Computed values

trigonal ordered Ta0.75Nb0.25W2 [P3m1], V_{W}^0 (site 1 of 8), 36-atom simulation cell; DFT-HSE06; average DOS within approximately ±0.4 eV of the Fermi level 0.489 states/eV per atom
rhombohedral Mg2 Pt3 Si1 [R-3m]; DFT-PBEsol; average DOS within approximately ±0.4 eV of the Fermi level 0.260 states/eV per atom; Voigt–Reuss–Hill shear modulus 74.47 GPa; isotropic Young's modulus in the Voigt–Reuss–Hill (VRH) scheme 194.4 GPa; elastic stiffness constant C11 297.2 GPa; elastic stiffness constant C12 102.9 GPa; elastic stiffness constant C13 97.25 GPa
hexagonal Sc1 Si1 Zr1 [P-62m]; DFT-r2SCAN; average DOS within approximately ±0.4 eV of the Fermi level 0.990 states/eV per atom
orthorhombic Cu5 Pt7 [Pmm2], V_{Cu}^0 (next to 6 Cu and 6 Pt), 36-atom simulation cell; DFT-HSE06; average DOS within approximately ±0.4 eV of the Fermi level 0.478 states/eV per atom
hexagonal Cu1 Ni3 Y2 [P63/mmc]; vdW-DF2; average DOS within approximately ±0.4 eV of the Fermi level 0.594 states/eV per atom
rhombohedral ordered Sn0.1Si0.4Ge0.5 [R3m]; DFT-r2SCAN; average DOS within approximately ±0.4 eV of the Fermi level 0.054 states/eV per atom
orthorhombic Al1 C2 V4 Zn1 [Amm2]; DFT-r2SCAN; average DOS within approximately ±0.4 eV of the Fermi level 0.583 states/eV per atom
orthorhombic Cu1 Ge1 Ta1 [Pnma]; DFT-HSE06; average DOS within approximately ±0.4 eV of the Fermi level 0.159 states/eV per atom
2H-TaSe2 [P63/mmc], Hf substituting for Ta, 1 in 8; r2SCAN+D3(BJ) (remark: doubtful: the cells may differ in a second way, such as a distortion that only some of them made, so their differences needn't come from the stated change); average DOS within approximately ±0.4 eV of the Fermi level 0.507 states/eV per atom
hexagonal In3 Ir1 Rh1 Ti3 [P-6], Rh_{In}^0, 24-atom simulation cell; LAK; average DOS within approximately ±0.4 eV of the Fermi level 0.544 states/eV per atom
cubic Al1 Nb1 Ru2 [Fm-3m], Ga_{Ru}, 1 out of 16; HSE12s; average DOS within approximately ±0.4 eV of the Fermi level 0.257 states/eV per atom
Ni3Fe [P63/mmc], Mn substituting for Fe, 1 in 6; DFT-PBEsol; average DOS within approximately ±0.4 eV of the Fermi level 0.835 states/eV per atom; spin polarization around the Fermi energy -42.71 %; total spin magnetic moment of the cell 28.51 μ_B; largest local spin magnetic moment μ_spin 3.106 μ_B
tetragonal In3 Mn2 [P4/m]; DFT-r2SCAN (remark: not the ground state); average DOS within approximately ±0.4 eV of the Fermi level 0.510 states/eV per atom; spin polarization around the Fermi energy -28.75 %; largest local spin magnetic moment μ_spin 4.204 μ_B
trigonal Ag1 Co2 Cu2 [P3m1], Li_{Ag} (site 2 of 2), 25% Li doping; HSE12; average DOS within approximately ±0.4 eV of the Fermi level 0.256 states/eV per atom; spin polarization around the Fermi energy -17.36 %; total spin magnetic moment of the cell 16.3 μ_B; largest local spin magnetic moment μ_spin 2.243 μ_B
trigonal Hf3 N6 Ti1 Zr2 [P-3m1], C_{N} (site 2 of 3), 1 out of 24; DFT-r2SCAN; average DOS within approximately ±0.4 eV of the Fermi level 0.316 states/eV per atom
orthorhombic C4 Nb1 Sc1 Zr2 [Imma]; DFT-PBEsol; average DOS within approximately ±0.4 eV of the Fermi level 0.186 states/eV per atom
orthorhombic Fe2 O6 Sr1 Zr1 [Pmn21]; DFT-r2SCAN (remark: not the ground state); average DOS within approximately ±0.4 eV of the Fermi level 0.267 states/eV per atom; spin polarization around the Fermi energy -43.38 %; largest local spin magnetic moment μ_spin 4.092 μ_B
NbPtGe [Pnma]; DFT-PBEsol; average DOS within approximately ±0.4 eV of the Fermi level 0.640 states/eV per atom
rhombohedral As1 La8 S3 Te4 [R-3m], As_{S}^0, 32-atom simulation cell; DFT-HSE06; average DOS within approximately ±0.4 eV of the Fermi level 0.351 states/eV per atom
RhZnSb [F-43m]; DFT-PBEsol; average DOS within approximately ±0.4 eV of the Fermi level 0.549 states/eV per atom
tetragonal Al1 Co2 Ga1 Ni2 Ti2 [P-4m2], Co_{Ti}^0 (site 2 of 2), 32-atom simulation cell; DFT-r2SCAN; average DOS within approximately ±0.4 eV of the Fermi level 0.440 states/eV per atom; spin polarization around the Fermi energy 9.71 %; largest local spin magnetic moment μ_spin 2.050 μ_B
tetragonal Pt2 Si4 Ti1 W1 [P4/mmm], Ti_{Pt}^0 (next to 2 Pt, 8 Si and 4 W), 32-atom simulation cell; r2SCAN+SOC; average DOS within approximately ±0.4 eV of the Fermi level 0.512 states/eV per atom
orthorhombic Mo1 Ta3 W2 [Cmmm], Ag_{Mo}, 25% Ag doping; DFT-HSE06; average DOS within approximately ±0.4 eV of the Fermi level 0.525 states/eV per atom
trigonal Ge1 S2 Sc3 [P-3m1], Bi_{Ge}, 1 out of 4; DFT-r2SCAN; average DOS within approximately ±0.4 eV of the Fermi level 0.398 states/eV per atom